First-principles data

According to PET-MAD-S 1.6 (machine-learned potential), MoHfSi₃C₅ (P3m1) has an incompressibility of 203 GPa.
At the PBEsol+DMFT level, CdNiC2O6 (R-3) shows a max. long-lived d moment (PM state) of 1.871 Bohr magnetons and a largest unscreened (instantaneous) d-shell local moment of 1.905 Bohr magnetons.